{"formula": "gas-phase dissociative electron attachment e⁻ + NiCpH → NiH + Cp⁻", "xc": "PBE0-D3(BJ)//ωB97X-D3(BJ)", "remark": "not checked against measurements", "thermochemical reaction threshold ΔE(0 K) [eV]": 1.09}
{"formula": "orthorhombic tungsten diphosphide", "xc": "rev-vdW-DF2", "nearest-neighbor P-P distance [Å]": 2.172, "shortest P-W interatomic distance [Å]": 2.492, "nearest-neighbor W-W distance [Å]": 3.181}
{"formula": "La4Al5Br2", "sg": "Cmmm, #65", "case": "r2SCAN cell and atomic positions, with b > a > c", "xc": "r²SCAN+SOC", "a-axis ρ₀λ figure of merit in the constant-mean-free-path approximation [×10⁻¹⁶ Ω m²]": 68.2, "resistivity–mean free path product for transport along b, constant-λ approximation [×10⁻¹⁶ Ω m²]": 59.2, "resistivity–mean free path product for transport along c, constant-λ approximation [×10⁻¹⁶ Ω m²]": 33.7, "ratio λ/⟨σ⟩ of mean free path to direction-averaged conductivity (constant λ) [×10⁻¹⁶ Ω m²]": 49.0}
{"formula": "a-In–Ga–Zn–O with cation ratio In:Ga:Zn = 2:1:2", "case": "In atom (bonded to 5 O and 1 H; to 6 O without the defect; 2.12 Å from the defect) at an O vacancy holding one H (charge +1; as H on metal; the missing O was bonded to 3 In and 1 Ga; nearest metals Ga at 1.9 Å, In at 2.2 Å, In at 2.4 Å, In at 2.5 Å and Ga at 3.4 Å)", "xc": "r²SCAN", "remark": "such values missed their lab check, which had only other elements; a learned potential made the glass", "indium-115 quadrupolar coupling C_Q [MHz]": -186, "EFG asymmetry parameter η": 0.63}
{"formula": "reaction CF2Br(g) + e⁻ → CFBr⁻(g) + F(g)", "xc": "ωB97M-V//ωB97X-D3(BJ)", "remark": "not checked against measurements", "thermochemical reaction threshold ΔE(0 K) [eV]": 2.73}
{"formula": "4-layer WSe2 slab in the AbA-BcB-CaC-AcA configuration", "case": "stacking listed bottom to top, anions in uppercase", "xc": "HSE06 on r²SCAN+rVV10 geometries", "remark": "not checked against measurements", "valence band maximum at the Γ point with respect to the top-surface vacuum level [eV]": -5.283, "VBM weight on layer 1 from the bottom [%]": 6, "VBM weight on layer 2 from the bottom [%]": 32, "VBM weight on layer 3 from the bottom [%]": 48, "VBM weight on layer 4 from the bottom [%]": 14, "E_CBM(0.53 Γ→K) − E_vac (top side) [eV]": -3.610}
{"formula": "gas-phase reaction Te(NEtMe)2 → TeH(NEtMe) + MeN=CHMe", "xc": "transition-state theory on ωB97M-V//PBE0-D3(BJ)", "remark": "not checked against measurements; unsure, as CCSD(T) disagrees", "log10(k∞/s⁻¹) at 200 °C": -9.9, "log10(k∞/s⁻¹) at 300 °C": -5.7, "log10(k∞/s⁻¹) at 400 °C": -2.8}
{"formula": "sublimation 1/2 Al2(C3H7S)6(s) → AlC9H21S3(g) (C3H7S has SMILES CC(C)[S-])", "case": "molecular crystal, space group P-1, 1 formula unit per primitive cell, an ordered model of a disordered crystal", "xc": "r²SCAN-D4//rev-vdW-DF2", "remark": "the same calculation in rev-vdW-DF2 missed its lab check on differences between like compounds", "electronic energy change on sublimation (no vibrational terms) [kJ/mol]": 166.1, "latent heat of sublimation at 298 K, estimated by subtracting 2RT from the static energy [kJ/mol]": 161.2}